Computed values

We ran LAK on r²SCAN geometries on an O atom (bonded to 1 In, 1 Ga and 1 Zn at 1.82 to 2.18 Å) in amorphous In-Ga-Zn-O (In:Ga:Zn = 1:4:1) (undefected host, quenched structure no. 5) (remark: such values missed their lab check; a learned potential made the glass) and found that its C_Q(¹⁷O) is 3.98 MHz.
When an O atom (bonded to 3 In and 1 Zn; 3.79 Å from the defect) at an O vacancy holding one H (charge +1; as H on metal; the missing O was bonded to 2 Ga and 1 Zn; nearest metals Ga at 1.7 Å, Zn at 2.1 Å, Ga at 2.8 Å, Zn at 2.9 Å and In at 3.4 Å) in amorphous In-Ga-Zn-O (In:Ga:Zn = 2:1:2) is calculated with HSE06 on r²SCAN geometries (remark: such values missed their lab check; a learned potential made the glass; includes a lasting rearrangement of the glass), the C_Q(¹⁷O) is -2.47 MHz.
We ran r²SCAN with semicore states on an O atom (bonded to 1 Ga and 3 Zn at 1.85 to 2.20 Å) in amorphous Ga-Zn-O with Ga:Zn = 1:2 (undefected host, quenched structure no. 6) (remark: such values missed their lab check; a learned potential made the glass) and found that its C_Q(¹⁷O) is -2.83 MHz.
When an O atom (bonded to 2 In and 1 Ga at 1.84 to 2.11 Å) in amorphous In-Ga-O with In:Ga = 1:1 (undefected host, quenched structure no. 7) is calculated with LAK on r²SCAN geometries (remark: such values missed their lab check; a learned potential made the glass), the C_Q(¹⁷O) is 3.88 MHz.
We ran r2SCAN on an O atom (bonded to 3 In and 1 Ga; 3.11 Å from the defect) at interstitial H (charge -1; as a hydroxyl; nearest metals In at 2.5 Å, In at 2.6 Å, In at 2.7 Å, In at 2.7 Å and In at 3.0 Å) in amorphous In-Ga-Zn-O (In:Ga:Zn = 10:1:1) (remark: such values missed their lab check; a learned potential made the glass; it may ionize in a larger cell; metals trap two of the electrons, and in HSE06 such forms are almost never as stable as charge +1; includes a lasting rearrangement of the glass) and found that its C_Q(¹⁷O) is -2.34 MHz and its asymmetry ηQ of the quadrupole coupling tensor is 0.21.
When an O atom (bonded to 2 Ga and 1 Zn; to 3 Ga without the defect; 3.20 Å from the defect) at an O vacancy with one H 3.9 Å away (charge -1; as H on metal; the missing O was bonded to 1 In, 2 Ga and 1 Zn; the metals nearest to the vacant site are Zn at 1.5 Å, Ga at 1.8 Å, Ga at 2.1 Å, Zn at 2.6 Å and In at 3.6 Å) in amorphous In-Ga-Zn oxide (In:Ga:Zn = 2:3:1) is calculated with r2SCAN (remark: such values missed their lab check; a learned potential made the glass; metals trap two of the electrons, and in HSE06 such forms are almost never as stable as charge +1; the sign means little, as η is near 1), the C_Q(¹⁷O) is 4.54 MHz and the asymmetry ηQ of the quadrupole coupling tensor is 0.94.
We ran LAK on r²SCAN geometries on an O atom (bonded to 3 In and 1 Zn; 2.76 Å from the defect) at interstitial H (charge +1; as a hydroxyl; nearest metals Zn at 2.4 Å, In at 2.6 Å, In at 2.7 Å, In at 2.8 Å and Zn at 2.8 Å) in amorphous In-Zn-O with In:Zn = 5:1 (remark: such values missed their lab check; a learned potential made the glass) and found that its C_Q(¹⁷O) is 2.93 MHz.
We ran r2SCAN on an O atom (bonded to 3 Ga; 3.54 Å from the defect) at an O vacancy (charge +2; the missing O was bonded to 3 Ga; nearest metals Ga at 1.9 Å, Ga at 2.1 Å, Ga at 2.4 Å, Ga at 3.1 Å and In at 3.3 Å) in amorphous In-Ga oxide (In:Ga = 1:2) (remark: such values missed their lab check; a learned potential made the glass) and found that its C_Q(¹⁷O) is 4.23 MHz and its asymmetry ηQ of the quadrupole coupling tensor is 0.69.